First-principles data

r²SCAN+U predicts that Li₃Cr₂VO₆ (space group C2/m) has a shear modulus of 82 GPa and a Young's modulus of 205 GPa.
DD-r²SCANH with spin-orbit coupling predicts that Zn₂VN₃ (space group Cmc2₁) has an excess of the least direct gap over the band gap by DD-r2SCANH of 0.17 eV.
r²SCAN gives ScNbGe (space group I4/mmm) a formation energy of -0.70 eV/atom.
r²SCAN+rVV10 gives NiSbS₃ (space group C2/m) a formation energy of -0.17 eV/atom.
r²SCAN gives the (11-24) surface of CaAcAl (space group P63/mmc) a work function of 2.95 eV.
r²SCAN gives Hf₂TiN (space group Immm) a shear modulus of 90 GPa and a Young's modulus of 228 GPa.
GGA-PBEsol predicts that Cr9CoB6 (space group I4/m) has a density of 6.96 g/cm³, an energy above competing phases of 5 meV/atom and a states at Fermi level of 0.81 per eV per atom.
r²SCAN+rVV10 gives RaBa(O₂)₂ (space group Cmmm) a net magnetic moment of 0.00 μB/atom.
r²SCANh predicts that Ca₇MgGe₁₆O₄₀ (space group Cm) has a net magnetic moment of 0.00 μB/atom.
r²SCAN predicts that Zr₁₅GaSi₁₆ (space group C2) has a volume of 17.6 Å³/atom.
r²SCAN predicts that Th₅Cu₆ (space group Cmmm) has a shear modulus of 27 GPa and a Young's modulus of 72 GPa.
Experimentally, LaPO4 (monazite, P21/c) has a density of 5.08 g/cm³ (calculated from cell). r²SCAN+rVV10 predicts that rhabdophane-type LaPO₄ has a density of 4.01 g/cm³, an energy above competing phases of 63 meV/atom and a cohesive energy of 6.47 eV/atom.
r²SCAN gives CuAl₁₅Sn₈O₃₂ (space group P1) a bulk modulus of 69 GPa.
r²SCAN gives AsS₂ (space group P2₁) an electronic permittivity by r2SCAN of 7.40.
HSE gives In₃SbO₇ (space group Cmcm) a net magnetic moment of 0.00 μB/atom.
r²SCAN gives La₂YO₃ (space group P3̄m1) a density of 7.19 g/cm³, an energy above competing phases of 65 meV/atom, a cohesive energy of 6.50 eV/atom and a states at Fermi level of 0.48 per eV per atom.
r²SCAN predicts that fluorine in an interstitial position (Fᵢ) in ZnTi₆N₄ (space group Cmcm) has a binding energy of one added F atom of 2.15 eV, a volume that one added F atom takes up of 8.0 Å³ and a change of the cell's net moment with one F atom added of 0.00 μB.
r²SCAN+rVV10 predicts that cobalt in an interstitial position (Coᵢ) in Mg₂ZnTe₃ (space group Cc) has a binding energy of one added Co atom of -2.70 eV, a volume that one added Co atom takes up of 5.7 Å³ and a change of the cell's net moment with one Co atom added of 1 μB.
r²SCAN predicts that La2Al3 (space group Cmce) has a net magnetic moment of 0.00 μB/atom.
the study of a defect (r²SCAN, against HSE06's band edges) predicts that Ta on Ag's site in Ag2CuAsO4 (space group P1) has a defect's formation energy in mid-gap, under the growth that favours it of 4.13 eV.
HSE predicts that CdGa₆Te₁₀ (space group C2) has a computed band gap of 1.44 eV.
r²SCAN predicts that CaSn₃O₄(101̄0) (space group P6̄2c) has an ionization energy of 5.62 eV.
G0W0@r²SCAN gives Sr₃Ga₃N₅ (space group P1̄) a computed band gap by G0W0 of 2.81 eV.
r²SCAN gives the (110) surface of Ni5Pd4 (space group I4/mmm) a surface energy of 1.71 J/m2.